First-principles data

compound	symmetry	system	functional	remark	result
scandium-doped Hf$_{0.5}$Zr$_{0.5}$O$_2$, monoclinic P21/c polymorph, 6.25% cation-site substitution, 1.56% of O sites vacant as compensation	-	in-plane cell vectors of the polar phase's (111) plane scaled by +2% biaxial strain, own orientation of lowest energy, one special quasi-random Hf$_{15}$Zr$_{15}$Sc$_2$O$_{63}$ cell	r²SCAN+rVV10	-	O effective coordination number 3.4; average bond length of O 2.126 Å
zinc-blende Si$_{0.5}$Ge$_{0.5}$	-	Zn$_{i}$ defect, chemically ordered alloy, most stable configuration at every charge state	HSE06	not checked against measurements	(0/+1) CTL above the VBM 0.53 eV; pressure coefficient of the energy separation from the VBM up to the (+1/0) level 1 meV/GPa; pressure derivative of the (+1/0) level depth below the conduction-band minimum -18 meV/GPa
pristine Ru(0001)	-	B atom (in B2H5; bonded to 3 H and B, and to 2 Ru of the surface) of reacted B2H6 (split into B2H5 (on Ru) and H (on Ru)), at a coverage of 0.99/nm²	PBEsol ΔSCF on r²SCAN+rVV10 geometries	its lab check passed, but had no case like this; other products may be lower	B 1s XPS peak position on a Fermi-referenced binding-energy scale calibrated with one measured line 189.21 eV
InGaZnO$_4$ in the amorphous phase	-	O atom (bonded to 3 In, 1 Ga and 1 Zn; 2.75 Å from the defect) at interstitial H (charge -1; as a hydroxyl; nearest metals Zn at 2.5 Å, Zn at 2.6 Å, In at 2.6 Å, In at 2.8 Å and Ga at 2.9 Å)	LAK on r²SCAN geometries	such values missed their lab check; a learned potential made the glass; metals trap two of the electrons, and in HSE06 such forms are almost never as stable as charge +1; includes a lasting rearrangement of the glass; the sign means little, as η is near 1	¹⁷O quadrupole coupling C_Q (eQV_zz/h) -1.77 MHz
H$_2$O on pristine TiN(111) with an outermost Ti layer	-	1.08 intact molecules per nm²	rev-vdW-DF2	the same calculation in r2SCAN+rVV10 missed its lab check; at best metastable, as a reacted form is lower in r2SCAN+rVV10	E$_{ad}$ (negative values indicate attraction to the surface) -0.80 eV
amorphous indium gallium zinc oxide with an atomic ratio of In:Ga:Zn = 5:1:6	-	O atom (bonded to 4 In; 2.81 Å from the defect) at an O vacancy holding one H (charge -1; as H on metal; the missing O was bonded to 2 In and 2 Zn; nearest metals Zn at 1.8 Å, In at 2.0 Å, Zn at 2.3 Å, In at 2.7 Å and In at 3.7 Å)	r2SCAN	such values missed their lab check; a learned potential made the glass; it may ionize in a larger cell; metals trap two of the electrons, and in HSE06 such forms are almost never as stable as charge +1	¹⁷O quadrupole coupling C_Q (eQV_zz/h) 4.44 MHz; EFG tensor asymmetry 0.26
Σ51 (772)[1-10] symmetric tilt grain boundary in bcc Ta	-	-	RPBE	the same calculation in r2SCAN missed its lab check; may depend on the cell's size	grain boundary energy per unit area 1.226 J m-2
H-covered Si(001)-2×1, strained by +3.0% in its plane	-	reaction PH3(g) + H* → PH2* + H2(g) (exchange with a surface group; the two bonds swap partners) at a surface Si atom, 2.51 nm² cell	ωB97M-V//r²SCAN+rVV10	not checked against measurements	adsorption energy prior to reaction, negative for binding -0.33 eV; net reaction energy including product desorption, from separated reactants to separated products -0.20 eV; E$_{rxn}$ with the gaseous product still adsorbed, relative to the separated reactants -0.24 eV; desorption energy E$_{des}$ (gaseous product) 0.04 eV
gas-phase reaction ScCl3(NHMe2) → ScCl3 + HNMe2	-	-	a collision-limit estimate on CCSD(T)//PBE0-D3(BJ)	not checked against measurements	upper-limit estimate of log10(k$_∞$ / s⁻¹) at T = 200 °C -2.4; upper-limit estimate of log10(k$_∞$ / s⁻¹) at T = 300 °C 1.2; upper-limit estimate of log10(k$_∞$ / s⁻¹) at T = 400 °C 3.7
CH$_3$/NbSi$_2$(10$\bar{1}$2) adlayer system with Si termination	-	1.53 nm² of surface per periodic cell	r²SCAN+rVV10//rev-vdW-DF2	not checked against measurements; the surface itself rearranges	average binding energy per adsorbate at 6.5 per nm², with negative meaning bound -2.34 eV; average binding energy per adsorbate at 7.8 per nm², with negative meaning bound -2.18 eV; average binding energy per adsorbate at 9.1 per nm², with negative meaning bound -2.03 eV
wurtzite-structure AlN containing 8.33 at.% calcium and 8.33 at.% titanium relative to total cations	-	0 GPa, one Al$_{40}$Ca$_4$Ti$_4$N$_{48}$ quasirandom supercell, spatially uniform +P to −P switching through P6_3/mmc	r2SCAN	the same calculation in r2SCAN+rVV10 missed its lab check; real films switch at far lower fields	intrinsic switching field from the maximum slope of the energy path, forward 25.3 MV/cm; backward intrinsic coercive field (maximum-slope estimate from the switching path) 23.8 MV/cm
alpha-quartz SiO$_2$	-	Re$_{Si}$ defect, overall spin moment 4 μB when the defect charge is -1, 3 μB when it is -2, metastable arrangement when it is -2	HISS	the spin is unsure; a lower electronic state was found; such values missed their lab check	Franck–Condon relaxation energy in charge state -1 after a vertical transition from charge state -2 2.99 eV; Franck–Condon relaxation energy in charge state -2 after a vertical transition from charge state -1 1.06 eV
the intermediate in the aqueous cleavage of the Si-N bond of Si(OH)3-N(SiH3)2 (a cluster model of silicon nitride) by water (helped by NH3)	-	3 further explicit waters, etchant at 1 mol/L, associative path; at this point: adduct	ωB97M-V/SMD//B3LYP-D4	-	Wiberg bond index (WBI) for the Si-N bond to the departing group 0.67; IAO partial charge of the central Si 1.81 e; leaving-nitrogen IAO charge -1.33 e
3R-Ta$_2$CS$_2$	R$\bar{3}$m	crystal structure from r2SCAN	r²SCAN + Boltzmann transport with a constant relaxation time	this method missed its lab check on Hall coefficients for a constant mean free path; without dispersion, so weakly bound layers or chains may lie too far apart; so anisotropic that a polycrystal's value can lie far from the mean; numerically unsure, as it hardly conducts in one direction	low-field Hall coefficient R$_0$ for H ∥ a at T = 295 K 3.68 ×10⁻¹⁰ m³/C; ordinary part of the weak-field Hall coefficient at 295 K for H//c (R$_H$ < 0 if electron-like) -1.95 ×10⁻¹⁰ m³/C; orientationally averaged weak-field ordinary Hall coefficient at 295 K 1.81 ×10⁻¹⁰ m³/C
wurtzite-structure GaN with 25% of its cation sites occupied by Lu	-	zero pressure, one Ga$_{36}$Lu$_{12}$N$_{48}$ SQS	r2SCAN	not checked against measurements	k$_t$^2 6.9 %
amorphous HfO2 with 6.7 OH per nm²	-	reaction O-H* + HfCl4 → O-HfCl3* + HCl at a full inhibitor layer of (dimethylamino)trimethylsilane (bound by SiMe3(NMe2) + H* → SiC3H9* + C2H7N; 2.5 per nm²), 1.19 nm² cell	r²SCAN+rVV10	one patch of a glass that a learned potential made	r‡(H–Cl) for the reacting atoms 1.37 Å; r‡(Hf–O) for the reacting atoms 2.09 Å; r‡(O–H) for the reacting atoms 1.55 Å; r‡(Hf–Cl) for the reacting atoms 2.92 Å